Within DFT-PBE, a neutral H interstitial in Si5C4Ge (Cm) (30-atom cell) is found to have a N(E) within ~0.4 eV of EF of 0.069 states/eV per atom. SnSiTe (P4/nmm) was studied in rVV10, where its N(E) within ~0.4 eV of EF equals 0.475 states/eV per atom.